Calculations on outward migration of B at the Si-terminated (011) surface of MnP-type RhSi (b<a<c axes, B at 1.3 atoms per nm², from the minimum-energy site in the 0–2.15 Å depth range to the minimum-energy site at the surface) with r2SCAN+rVV10 on rescaled rev-vdW-DF2 geometries (remark: not checked against measurements; metastable, as a structure with a displaced host atom lies lower) yield an overall energy barrier without zero-point correction of 0.73 eV. Calculations on the reaction O-H* + O-Ti(OtBu)3* → (O)2Ti(OtBu)2* + tBuOH (later ligand exchange; following O-H* + Ti(OtBu)4 → O-Ti(OtBu)3* + tBuOH; the grafted Ti is bonded to one O and one OH of the surface) on hydroxylated anatase TiO$_2$(001) with 4.7 terminal OH/nm² (1.28 nm² surface cell) with RPBE//r2SCAN+rVV10 (remark: r2SCAN+rVV10 missed its lab check on barriers; the path ends above the lowest product, and the step's own rise may be far lower) yield a max(E$_j$ − E$_i$) over all states i and later states j of the reaction path, including the desorbed state of 0.25 eV. Calculations on the ligand transfer F* + Hacac → acac* + HF, which hands acac to a top Al atom (originally bonded to 5 F) on amorphous AlF$_3$ (a-AlF$_3$) (1.39 nm² surface cell) with rev-vdW-DF2//r2SCAN+rVV10 (remark: r2SCAN+rVV10 missed its lab check on barriers; a higher saddle may lie on the way; a lower path may exist; one site of one small amorphous model; the barrier may be largely the molecule's release from another site; the product has a lower form) yield a largest cumulative energy rise from any state to a later one on the reaction and desorption pathway of 2.56 eV. With RPBE//r2SCAN+rVV10, we obtain for the ligand transfer Cl* + BBr3 → Br* + BClBr2, which hands Br to a top Cu atom (originally bonded to 3 Cl) on CuCl(110) surface (1.60 nm² surface cell) (remark: r2SCAN+rVV10 missed its lab check on barriers; includes a rearrangement after desorption; the ligand ends on another atom; the whole slab distorted, so it may not be the real surface) a largest cumulative energy rise from any state to a later one on the reaction and desorption pathway of 0.89 eV.